Compound; Symmetry; Case; Method; Remark; E_form [eV]
triclinic W3TaS5Se3; P1; neutral sulfur vacancy (site 2 of 5), 24 atoms per supercell, pure elements as reference; r2SCAN+D3(BJ)-ATM; -; 3.29
tetragonal ordered Hf2In0.5Ga0.5; P4/mcc; neutral hafnium vacancy, 24 atoms per supercell, pure elements as reference; DFT-HSE06; doubtful: it includes the strain energy of another functional's geometry; 2.95
tetragonal ZrHf2Mg2; I4/mmm; neutral magnesium vacancy, 25 atoms per supercell, pure elements as reference; DFT-HSE06; doubtful: it includes the strain energy of another functional's geometry; 1.45
cubic Ca3SbBr3; Pm-3m; neutral calcium vacancy, 28 atoms per supercell, pure elements as reference; DFT-HSE06; doubtful: it includes the strain energy of another functional's geometry; 4.79
YbCu2; P63/mmc; neutral Yb vacancy, 36-atom cell, Yb-rich; DFT-HSE06; doubtful: it includes the strain energy of another functional's geometry; 0.08
monoclinic BiSb2GaTe6; Cm; neutral antimony vacancy (site 2 of 2), 30 atoms per supercell, pure elements as reference; r2SCAN+rVV10; doubtful: it includes the strain energy of another functional's geometry; 1.81
Sb6S2Te7; P-1; neutral S interstitial, 30-atom cell, from the pure elements; HSE06+D3(BJ); doubtful: it includes the strain energy of another functional's geometry; -0.03
monoclinic Zn6CdO7; C2; neutral oxygen vacancy (site 2 of 4), 28 atoms per supercell, pure elements as reference; DFT-r2SCAN; -; 4.18
tetragonal Ag2SrBa2; P4/mbm; neutral silver vacancy, 30 atoms per supercell, pure elements as reference; DFT-r2SCAN; -; 0.76
tetragonal Y4P3Se; I4/mmm; neutral phosphorus interstitial, 32 atoms per supercell, pure elements as reference; DFT-HSE06; doubtful: it includes the strain energy of another functional's geometry; 3.40
Ca2PtPd3Si4; P-4m2; neutral Pt-on-Pd antisite (5-fold site), 40-atom cell, from the pure elements; PET-OMAD-S (machine-learned potential); -; -0.59
Ba2GaSnP; P-1; neutral H interstitial, 30-atom cell, from the pure elements; DFT-PBEsol; -; 0.13